Computed values

Task: estimate the HSE06 on r²SCAN geometries result for an O atom (neighbours In at 2.09 Å (which has 4 O), Zn at 2.13 Å (5 O), In at 2.14 Å (4 O), Zn at 2.15 Å (4 O); 3.6 Å from the defect) at an O vacancy (charge +1; the missing O was bonded to 1 In, 1 Ga and 1 Zn; nearest metals In at 1.8 Å, Zn at 2.1 Å, Ga at 2.8 Å, In at 3.0 Å and Ga at 3.3 Å) in reduced-density amorphous InGaZnO4 (ρ = 5.24 g cm⁻³) (remark: a learned potential made the glass; this form is never the stable one in HSE06).
Answer: l = 0 component of the spin population in the atom's PAW augmentation sphere 0.007 electrons and p-projected spin density integrated over the atomic PAW sphere 0.052 electrons

Task: estimate the HSE06 on r²SCAN geometries result for a Ga atom (neighbours O at 1.86, 1.88 and 1.88 Å; nearest metal Ga at 3.08 Å; 1.76 Å from the defect) with the most spin in its sphere at an O vacancy (charge +1; the missing O was bonded to 4 Ga; nearest metals Ga at 1.8 Å, Ga at 2.2 Å, Ga at 2.2 Å, Ga at 2.3 Å and Ga at 3.4 Å) in non-crystalline Ga2O3 (remark: a learned potential made the glass; this form is never the stable one in HSE06).
Answer: l = 0 component of the spin population in the atom's PAW augmentation sphere 0.156 electrons, p-projected spin density integrated over the atomic PAW sphere 0.130 electrons and spin-up minus spin-down d occupation in the atom's PAW sphere 0.006 electrons

Task: estimate the DFT-r2SCAN result for a Zn atom (neighbours O at 1.86, 1.91 and 1.93 Å; nearest metal Ga at 3.03 Å; 2.18 Å from the defect) at an O vacancy (charge +1; the missing O was bonded to 1 In, 2 Ga and 1 Zn; nearest metals Ga at 1.7 Å, Zn at 2.2 Å, In at 2.6 Å, Ga at 2.8 Å and Ga at 3.1 Å) in amorphous In-Ga-Zn oxide (In:Ga:Zn = 1:3:6) (remark: a learned potential made the glass; this form is never the stable one in HSE06).
Answer: l = 0 component of the spin population in the atom's PAW augmentation sphere 0.005 electrons, p-projected spin density integrated over the atomic PAW sphere 0.010 electrons and spin-up minus spin-down d occupation in the atom's PAW sphere 0.007 electrons

Q: What does HSE06 on r²SCAN geometries give for a Zn atom (neighbours O at 1.93, 1.96 and 2.02 Å; nearest metal Zn at 2.99 Å; 2.16 Å from the defect) at an O vacancy (charge +1; the missing O was bonded to 1 In, 1 Ga and 2 Zn; nearest metals Ga at 1.8 Å, Zn at 2.2 Å, In at 2.5 Å, Zn at 2.6 Å and Zn at 3.2 Å) in amorphous oxide with a metal composition of In:Ga:Zn = 1:1:4 (remark: a learned potential made the glass; this form is never the stable one in HSE06)?
A: The l = 0 component of the spin population in the atom's PAW augmentation sphere is 0.021 electrons, the p-projected spin density integrated over the atomic PAW sphere is 0.020 electrons and the spin-up minus spin-down d occupation in the atom's PAW sphere is 0.005 electrons.

Task: estimate the LAK on r²SCAN geometries result for an O atom (neighbours Ga at 1.91 Å (which has 3 O), Ga at 1.98 Å (4 O), Zn at 2.09 Å (4 O), Zn at 2.28 Å (4 O); 3.56 Å from the defect) at an O vacancy holding one H (charge 0; as H on metal; the missing O was bonded to 2 Ga and 1 Zn; nearest metals Ga at 1.7 Å, Ga at 2.1 Å, Zn at 2.2 Å, Ga at 3.1 Å and Ga at 3.3 Å) in amorphous Ga-Zn oxide (Ga:Zn = 2:1) (remark: a learned potential made the glass; it may ionize in a larger cell; this form is never the stable one in HSE06).
Answer: l = 0 component of the spin population in the atom's PAW augmentation sphere 0.013 electrons and p-projected spin density integrated over the atomic PAW sphere 0.073 electrons

Q: What does DFT-r2SCAN give for a Ga atom (neighbours O at 1.85, 1.86, 1.86 and 1.91 Å; nearest metal In at 3.12 Å; 4.57 Å from the defect) at an O vacancy (charge +1; the missing O was bonded to 2 In and 2 Zn; nearest metals In at 2.0 Å, Zn at 2.1 Å, Zn at 2.3 Å, In at 2.8 Å and Zn at 3.2 Å) in amorphous oxide with a metal composition of In:Ga:Zn = 1:3:2 (remark: a learned potential made the glass; this form is never the stable one in HSE06)?
A: The l = 0 component of the spin population in the atom's PAW augmentation sphere is 0.007 electrons, the p-projected spin density integrated over the atomic PAW sphere is 0.007 electrons and the spin-up minus spin-down d occupation in the atom's PAW sphere is 0.001 electrons.

Task: estimate the LAK on r²SCAN geometries result for a Zn atom (neighbours O at 1.98, 2.01 and 2.09 Å; nearest metal Zn at 2.73 Å; 1.57 Å from the defect) with the most spin in its sphere at an O vacancy (charge +1; the missing O was bonded to 1 Ga and 2 Zn; nearest metals Zn at 1.6 Å, Zn at 2.0 Å, Ga at 2.8 Å, Ga at 3.2 Å and Ga at 3.4 Å) in amorphous Ga-Zn oxide (Ga:Zn = 1:1) (remark: a learned potential made the glass; this form is never the stable one in HSE06).
Answer: l = 0 component of the spin population in the atom's PAW augmentation sphere 0.142 electrons, p-projected spin density integrated over the atomic PAW sphere 0.077 electrons and spin-up minus spin-down d occupation in the atom's PAW sphere -0.011 electrons

Q: What does HSE06 on r²SCAN geometries give for a Ga atom (neighbours O at 1.85, 1.86, 1.87 and 1.88 Å; nearest metal Ga at 2.73 Å; 3.91 Å from the defect) at an O vacancy (charge +1; the missing O was bonded to 1 In and 2 Ga; nearest metals Ga at 1.5 Å, Ga at 2.5 Å, In at 2.6 Å, In at 3.4 Å and Ga at 3.6 Å) in amorphous In-Ga oxide (In:Ga = 1:5) (remark: a learned potential made the glass; this form is never the stable one in HSE06)?
A: The l = 0 component of the spin population in the atom's PAW augmentation sphere is 0.005 electrons, the p-projected spin density integrated over the atomic PAW sphere is 0.004 electrons and the spin-up minus spin-down d occupation in the atom's PAW sphere is 0.001 electrons.

Q: What does DFT-r2SCAN give for a Ga atom (neighbours O at 1.88, 1.92, 1.96, 1.97 and 1.98 Å; nearest metal Ga at 2.87 Å; 4.31 Å from the defect) at an O vacancy (charge +1; the missing O was bonded to 3 In; nearest metals In at 2.0 Å, In at 2.2 Å, In at 2.8 Å, Ga at 3.3 Å and Ga at 3.9 Å) in amorphous oxide with a metal composition of In:Ga:Zn = 1:2:1 (remark: a learned potential made the glass; this form is never the stable one in HSE06)?
A: The l = 0 component of the spin population in the atom's PAW augmentation sphere is 0.004 electrons, the p-projected spin density integrated over the atomic PAW sphere is 0.000 electrons and the spin-up minus spin-down d occupation in the atom's PAW sphere is 0.001 electrons.

Task: estimate the DFT-r2SCAN result for a Ga atom (neighbours O at 1.82, 1.83 and 1.91 Å; nearest metal Ga at 3.07 Å; 1.82 Å from the defect) with the most spin in its sphere at an O vacancy (charge +1; the missing O was bonded to 1 Ga and 2 Zn; nearest metals Ga at 1.8 Å, Zn at 2.0 Å, Zn at 2.3 Å, Ga at 3.2 Å and Ga at 3.5 Å) in amorphous In-Ga-Zn oxide (In:Ga:Zn = 1:4:1) (remark: a learned potential made the glass; this form is never the stable one in HSE06).
Answer: l = 0 component of the spin population in the atom's PAW augmentation sphere 0.101 electrons, p-projected spin density integrated over the atomic PAW sphere 0.103 electrons and spin-up minus spin-down d occupation in the atom's PAW sphere 0.005 electrons